Computed values

Q: What does CCSD(T)//ωB97X-D3(BJ) give for the removal of one hydrogen atom from an isolated SiH₂(OH₂) molecule to leave SiH(OH₂) (remark: not checked against measurements)?
A: The bond dissociation energy at 0 K is 3.28 eV.

Task: estimate the DFT (r2SCAN) result for a Zn atom (bonded to 4 O; 2.52 Å from the defect) at an O vacancy holding two H (charge +2; as one H on metal and a hydroxyl; the missing O was bonded to 1 Ga and 3 Zn; nearest metals Ga at 1.8 Å, Zn at 2.1 Å, Zn at 2.3 Å, Zn at 2.8 Å and Zn at 3.3 Å) in amorphous multicomponent oxide with In, Ga and Zn cations in a mole ratio of 1:3:6 (remark: such values missed their lab check; a learned potential made the glass; the structure isn't a minimum in HSE06).
Answer: quadrupole coupling C_Q of ⁶⁷Zn 30.1 MHz and field-gradient asymmetry η 0.68